DFT results

Mo4As5P (Cm); DFT-HSE06; D(E) averaged from about 0.4 eV below to about 0.4 eV above E_F: 0.210 states/eV per atom
diarsenic triselenide, sulfur on the selenium site (3-fold site) in a sheet, 1 of 27 replaced; HISS; calculated widest DOS gap near the Fermi level E_F: 1.392 eV; calculated E_LUMO − E_HOMO: 1.392 eV
La3Ti2N6, (101) film, slab thickness of about 8 Å, indexed in the ordered cell, Ti atoms nearest the surface replaced with Cr; DFT-r2SCAN; ionization energy: 3.74 eV
Sr2Ag (I4/mcm), (101)-oriented surface, d_slab = 15.8 Å; HSE12s (remark: doubtful: it includes the strain energy of another functional's geometry); surface energy per unit area: 0.40 J m-2
CaLaPt4In2 (P-6m2), (11-20)-oriented surface, d_slab = 11.5 Å; DFT-HSE06; work function Φ: 3.67 eV
Y6GeP2Se3 (P-1), neutral phosphorus vacancy, 36-atom simulation cell, with respect to the elemental phases; DFT-HSE06 (remark: doubtful: it includes the strain energy of another functional's geometry); defect formation enthalpy ΔH_f: 4.35 eV
CaPdCuGa (R3m); DFT-r2SCAN; D(E) averaged from about 0.4 eV below to about 0.4 eV above E_F: 0.422 states/eV per atom
anti-CdI2-type dititanium monoxide; DFT-HSE06; D(E) averaged from about 0.4 eV below to about 0.4 eV above E_F: 0.247 states/eV per atom
PdNi7 (R-3m); optPBE-vdW; D(E) averaged from about 0.2 eV below to about 0.2 eV above E_F: 1.645 states/eV per atom; spin polarisation in the vicinity of the Fermi level: -78.17 %; maximum local spin moment: 0.661 Bohr magnetons
CdHg2Se2Te (Cmc21); DFT-PBEsol; B_0: 47 GPa
purple gold (AuAl2), gallium on the gold site, 12.5% Ga substitution; vdW-DF3-opt2; D(E) averaged from about 0.4 eV below to about 0.4 eV above E_F: 0.262 states/eV per atom
Sr2Pt3PdAl4 (P-4m2), neutral platinum vacancy (4-fold site), 30 atoms per supercell; DFT (LDA); D(E) averaged from about 0.4 eV below to about 0.4 eV above E_F: 0.492 states/eV per atom
Sc2AgGa2 (P4/mbm), (100)-oriented surface, d_slab = 13.4 Å; DFT-HSE06; work function Φ: 3.73 eV
PtS2 (R-3m), sheet, 1 layer; rev-vdW-DF2; CBM depth below vacuum: 4.80 eV
MnIr5 (Cmmm), (010)-oriented surface, d_slab = 17.0 Å; DFT-HSE06; calculated bandgap: 0.00 eV
AuCuSn2 (R-3), (11-20) surface, 11.0 Å film; r²SCAN+SOC (remark: doubtful: it includes the strain energy of another functional's geometry); surface energy per unit area: 0.75 J m-2
CeIr2Sn2 (P4/nmm); DFT-HSE06; net magnetization: 0.21 μ_B/atom
MgScNi, (001) film, with a thickness of about 8 Å, orientation given in the ordered crystal's own axes; DFT-HSE06; calculated bandgap: 0.00 eV
ThPdPb (F-43m), Pt substituting for Pd, 1 in 8; DFT-PBEsol; substitutional energy: -0.49 eV
Ga3Al3P4As2 (P3m1), neutral Al vacancy (site 3 of 3), 48-atom cell, from the pure elements; DFT-PBEsol (remark: doubtful); defect formation enthalpy ΔH_f: 3.68 eV
RuCu2Al3 (P4/mmm), (110)-oriented surface, d_slab = 12.8 Å; DFT-r2SCAN; work function Φ: 4.71 eV
6R-tantalum(IV) selenide (R3m), tin on the selenium site (site 4 of 4), 25% Sn substitution; r²SCAN+rVV10; D(E) averaged from about 0.4 eV below to about 0.4 eV above E_F: 0.456 states/eV per atom
monoclinic disilver carbonate, beryllium on the carbon site, 1 of 6 replaced; DFT-r2SCAN; calculated widest DOS gap near the Fermi level E_F: 0.768 eV; calculated E_LUMO − E_HOMO: 0.000 eV; vs measured: undoped Ag2CO3 (monoclinic, P21/m): band gap = 2.5 eV
CrIr5 (Amm2), neutral antisite chromium on the iridium sublattice (site 1 of 5), 36-atom supercell, Cr-rich conditions; mBEEF (remark: doubtful: it includes the strain energy of another functional's geometry); defect formation enthalpy ΔH_f: -0.28 eV